Computed values

With HSE06 ΔSCF on r²SCAN geometries, we obtain for the fluorine-nitrogen pair (F(O)–N(O)) in rock-salt magnesium oxide (charge 0, atom: Mg with 1 N at 2.04 Å, 4 O at 2.04 to 2.13 Å and 1 F at 2.28 Å, 2.0 Å from the defect) (remark: such values missed their lab check, which had only other elements; the frozen core may make Mg's shifts 10 to 20% too large) a core-level Mg 2p binding-energy shift (relative to the perfect crystal) of -0.33 eV.